Task: estimate the DFT-r2SCAN result for neutral antisite copper on the manganese sublattice in MnCu2Ga (space group P4/mmm, tetragonal) (periodic cell with 32 atoms).
Answer: mean radial displacement of the defect's first coordination shell (positive outward) -0.025 Å and maximum atomic displacement in the host lattice 0.037 Å

Task: estimate the DFT-r2SCAN result for a neutral phosphorus vacancy defect (site 2 of 3) in In8P3Sb5 (space group R3m, rhombohedral) (periodic cell with 48 atoms).
Answer: mean radial displacement of the defect's first coordination shell (positive outward) -0.266 Å and maximum atomic displacement in the host lattice 1.076 Å

Q: What does DFT-r2SCAN give for a neutral Sc-on-Zn antisite in Sc3CuZn3Si2 (space group P31m) (27-atom cell)?
A: The mean radial displacement of the defect's first coordination shell (positive outward) is 0.057 Å and the maximum atomic displacement in the host lattice is 0.100 Å.

Task: estimate the DFT-r2SCAN result for a neutral Rh vacancy (14-fold site) in Ru2Rh3CoAl6 (space group I4/mmm) (24-atom cell).
Answer: mean radial displacement of the defect's first coordination shell (positive outward) -0.012 Å and maximum atomic displacement in the host lattice 0.037 Å

Q: What does DFT-r2SCAN give for a neutral gallium vacancy defect in Ga2Al3Sb5 (space group I-4m2, tetragonal) (periodic cell with 30 atoms)?
A: The mean radial displacement of the defect's first coordination shell (positive outward) is -0.196 Å and the maximum atomic displacement in the host lattice is 0.212 Å.

Q: What does DFT-r2SCAN give for a neutral P-on-B antisite (next to 2 N) in B4N3P (space group Amm2) (64-atom cell) (remark: doubtful: the result may have an error that comes from the set-up or the analysis)?
A: The mean radial displacement of the defect's first coordination shell (positive outward) is 0.298 Å.

Task: estimate the r²SCAN+rVV10 result for a neutral tantalum vacancy defect (next to 3 S and 3 Se) in Ta2Mo2S3Se5 (space group P3m1, trigonal) (periodic cell with 36 atoms).
Answer: mean radial displacement of the defect's first coordination shell (positive outward) 0.545 Å and maximum atomic displacement in the host lattice 1.618 Å

Task: estimate the DFT-r2SCAN result for neutral antisite gallium on the lanthanum sublattice in La2PdZn4Ga3 (space group P-4m2, tetragonal) (periodic cell with 30 atoms).
Answer: mean radial displacement of the defect's first coordination shell (positive outward) -0.006 Å and maximum atomic displacement in the host lattice 0.401 Å

Task: estimate the DFT-r2SCAN result for a neutral molybdenum vacancy defect in HfTa2MoC4 (space group I-4m2, tetragonal) (periodic cell with 32 atoms).
Answer: mean radial displacement of the defect's first coordination shell (positive outward) 0.069 Å and maximum atomic displacement in the host lattice 0.084 Å

Task: estimate the DFT-r2SCAN result for neutral antisite tungsten on the molybdenum sublattice in TaWMo2 (space group P4/mmm, tetragonal) (periodic cell with 32 atoms) (remark: doubtful: the result may have an error that comes from the set-up or the analysis).
Answer: mean radial displacement of the defect's first coordination shell (positive outward) 0.001 Å

Q: What does DFT-r2SCAN give for neutral antisite zirconium on the scandium sublattice (5-fold site) in Sc3ZrSb2 (space group P-4m2, tetragonal) (periodic cell with 24 atoms)?
A: The mean radial displacement of the defect's first coordination shell (positive outward) is 0.005 Å and the maximum atomic displacement in the host lattice is 0.046 Å.

Q: What does DFT-r2SCAN give for a neutral cobalt vacancy defect in CaCo3B2 (space group P6/mmm, hexagonal) (periodic cell with 36 atoms)?
A: The mean radial displacement of the defect's first coordination shell (positive outward) is -0.082 Å and the maximum atomic displacement in the host lattice is 0.110 Å.